| Compound | Space group | Case | Functional | Remark | Result |
|---|---|---|---|---|---|
| rutile germanium(IV) oxide | P4_2/mnm | nitrogen–fluorine defect pair (N_O–F_O), most stable geometry for each charge state | r²SCAN | not checked against measurements | defect relaxation volume for q = 0 3.6 Å3; rate of change of formation energy with (001) in-plane biaxial tensile strain at charge 0 -70 meV/%; formation energy change per unit tensile strain under [100] uniaxial stress, defect charge 0 -18 meV/% |
| copper | - | vanadium at a substitutional site | r²SCAN | the same calculation in PBEsol missed its lab check | defect relaxation volume 4.0 Å3; slope of the defect formation energy versus biaxial strain in the (111) plane (tensile positive) -52 meV/%; formation energy change per unit tensile strain under [100] uniaxial stress -7 meV/% |
| α-aluminum(III) oxide | - | vacancy–vacancy defect pair (V_O–V_Al), most stable geometry for each charge state | HSE06 | not checked against measurements | defect relaxation volume for q = 0 4.1 Å3 |
| β-Ga$_{2}$O$_{3}$ | - | technetium on the gallium site, in its lowest form at each charge | DD-r2SCAN | not checked against measurements | relaxation volume ΔV_rel of the +2 charge state, Fermi energy at the valence band edge 3.5 Å3; relaxation volume for q = +2, EF at the CBM 17.8 Å3 |
| zinc-blende GaP | F-43m | vacancy of Ga next to interstitial H, in its lowest form at each charge | r²SCAN | not checked against measurements | defect relaxation volume for q = 0 -3.3 Å3; rate of change of formation energy with (001) in-plane biaxial tensile strain at charge 0 20 meV/%; strain derivative of the defect formation energy for uniaxial stress along [110] (tensile strain positive), charge state 0, minimum over defect orientations -6 meV/%; dE_f/dε for uniaxial stress ∥ [110] (ε > 0 in tension, q = 0, max. over orientations) 26 meV/% |
| elemental silicon | - | fluorine in an interstitial position (F_i), ground-state configuration along the migration path | GGA-PBEsol | the same calculation in r2SCAN missed its lab check | relaxation volume ΔV_rel of the -1 charge state, Fermi energy at the valence band edge 5.3 Å3; relaxation volume for q = -1, EF at the CBM 8.3 Å3 |
| iridium | Fm-3m | interstitial hydrogen diffusion, at the top of the highest barrier on the 3D diffusion pathway, 3 Ir neighboring H | r²SCAN | rough, from a coarse k-mesh | defect relaxation volume 3.9 Å3 |
| CsCl-type ruthenium monoaluminide | - | zinc atom occupying an aluminum lattice site (Zn_Al) | r²SCAN | not checked against measurements | defect relaxation volume 0.1 Å3; slope of the defect formation energy versus biaxial strain in the (001) plane (tensile positive) -1 meV/%; formation energy change per unit tensile strain under [100] uniaxial stress 0 meV/% |
| gallium mononitride | - | cadmium atom occupying a gallium lattice site (Cd_Ga), most stable geometry for each charge state | HSE06 | not checked against measurements | relaxation volume ΔV_rel of the -1 charge state, Fermi energy at the valence band edge 8.6 Å3; relaxation volume for q = -1, EF at the CBM 2.5 Å3; dΔE_f/dε for (001) in-plane biaxial strain (positive in tension), q = -1, εF = 0 at the VBM -142 meV/%; strain sensitivity of the charged-state formation energy at the VBM, q = -1, uniaxial tensile stress along [100], signed per unit tensile strain -48 meV/% |
| 3C-SiC | F-43m | B on Si's site next to B on Si's site, in its lowest form at each charge | r²SCAN | the pair may not be bound; not checked against measurements | relaxation volume ΔV_rel of the -2 charge state, Fermi energy at the valence band edge -11.9 Å3; relaxation volume for q = -2, EF at the CBM -11.0 Å3; lowest (most negative or least positive) strain derivative of the formation energy among defect orientations, (001) biaxial tension, charge state -2, Fermi level at the valence band maximum 225 meV/%; upper bound over defect orientations of the formation energy change per unit tensile biaxial strain in the (001) plane, charge -2, Fermi level at VBM 228 meV/%; dE_f/dε for uniaxial stress ∥ [110] (ε > 0 in tension, q = -2, EF = E_VBM, min. over orientations) 118 meV/%; max ∂E_form/∂ε for [110] uniaxial stress, tension positive, maximum taken over orientations, charge state q = -2, εF = VBM 121 meV/% |
| molybdenum | - | vacancy (V_Mo), ground-state configuration along the migration path | r²SCAN | the same calculation in PBEsol missed its lab check | defect relaxation volume -5.5 Å3 |
| tungsten silicide | I4/mmm | B bound to the W vacancy, B with 4 Si and 3 W neighbors | r²SCAN | rough, from a coarse k-mesh | defect relaxation volume 4.4 Å3 |
| indium gallium zinc oxide | P2/m | boron in an interstitial position (B_i), ordered cation arrangement, most stable configuration along its hopping path | r²SCAN | a rival form or path lies close; not checked against measurements | relaxation volume ΔV_rel of the +3 charge state, Fermi energy at the valence band edge 19.8 Å3; relaxation volume for q = +3, EF at the CBM 29.3 Å3 |
| titanium disilicide | Fddd | oxygen in an interstitial position (O_i), another low-energy configuration, O with 2 neighboring Si, 1.26 Å from the closest Si site of the perfect crystal | r²SCAN | rough, from a coarse k-mesh | defect relaxation volume 8.5 Å3 |
| Nb | Im-3m | In on Nb's site | GGA-PBEsol | this method missed its lab check | defect relaxation volume 2.9 Å3 |
| rutile tin(IV) oxide | P4_2/mnm | hydrogen–gallium defect pair (H_i–Ga_Sn), most stable geometry for each charge state | DD-r2SCAN | not checked against measurements | relaxation volume ΔV_rel of the +1 charge state, Fermi energy at the valence band edge -1.0 Å3; relaxation volume for q = +1, EF at the CBM 7.6 Å3 |